Calculated properties

Q: What does r2SCAN give for trigonal magnesium tin fluoride (MgSnF6) in P312, no. 149?
A: The mh (∥ ab) is 8.6 m0 and the hole effective mass along the c axis is 13 m0.

Q: What does r²SCAN+rVV10 give for orthorhombic potassium sodium gallium arsenide (K2NaGaAs2) in Ibam, no. 72?
A: The K0 is 26 GPa.

Q: What does r2SCAN give for tetragonal strontium cobalt ruthenium arsenide (SrCoRuAs2) in I-4m2, no. 119?
A: The ΔHf is -0.7 eV/atom.

Q: What does r²SCAN+U give for orthorhombic rubidium tin molybdenum fluoride (RbSnMoF6) in Imma, no. 74?
A: The n-type DOS effective mass is 0.89 m0, the CB effective density of states at 300 K is 2.1e+19 per cm³, the energy separation to the next conduction band of the same spin is 0.59 eV, the hole effective mass is 2.3 m0, the mdh* is 2.3 m0 and the Nv at 300 K is 8.6e+19 per cm³.

Task: estimate the r2SCAN result for monoclinic calcium thorium zirconium nitride (Ca3Th2ZrN6) in C2/m, no. 12.
Answer: distance between the nearest zirconium and nitrogen atoms 2.24 Å, distance between the nearest thorium and nitrogen atoms 2.42 Å and distance between the nearest calcium and nitrogen atoms 2.44 Å

Q: What does r²SCAN+U+rVV10 give for monoclinic lithium thallium chromium bromide (Li3Tl3CrBr8) in C2/m, no. 12?
A: The electron effective mass is 2.60 m0.

Q: What does r²SCAN+rVV10 give for monoclinic MnSb2N4H8S4 in C2/c, no. 15?
A: The in-plane conduction-band effective mass is 0.97 m0, the n-type DOS effective mass is 1.5 m0, the CB effective density of states at 300 K is 4.8e+19 per cm³, the energy separation to the next conduction band of the same spin is 0.95 eV, the hole effective mass is 8.9 m0 and the mh* (∥ layers) is 6.6 m0.

Task: estimate the r2SCAN result for TbTl in Pm-3m.
Answer: orbital-resolved DOS at EF for Tb 5d (eV⁻¹ per Tb atom) 0.99, orbital-resolved DOS at EF for Tl 6s (eV⁻¹ per Tl atom) 0.055 and orbital-resolved DOS at EF for Tl 6p (eV⁻¹ per Tl atom) 0.26